formula, symmetry, system, theory, calculated VBM–CBM gap [eV]
Y₃Mg₂Al, "P4/mmm, #123", -, WC, 0.00
K₂AgSb, "Cmcm, #63", -1.5% uniaxial strain along [100], DFT-HSE06, 1.67
Mg₂SeS₃, "Pm, #6", -, r²SCAN+D4, 1.01
Au₂BrI, "P-42₁m, #113", at 2 GPa, HSE06+D3(BJ), 2.13
CaNi2LiZn2, P-3m1, -, DFT-HSE06, 0.00
HfMg₅, "Cmmm, #65", -, vdW-DF3-opt2, 0.00
B2 CoGa, Pm-3m, +1% biaxial strain in the (111) plane, DFT-HSE06, 0.00
Ni3AgAu2In6, R-3, +3% biaxial strain in the (0001) plane, DFT-PBEsol, 0.00
CsK₂InCl₆, "R3, #146", -, DFT-HSE06, 5.21
In₂Al₂P₃As, "R3m, #160", "+2% uniaxial strain along [0001], other dimensions held", DFT-HSE06, 1.53
Al₆P₂AsSb₃, "P3m1, #156", -, HISS+SOC, 0.94
half-Heusler HfPdSn, "F-43m, #216", -2.4% biaxial strain in the (111) plane, revM11, 4.06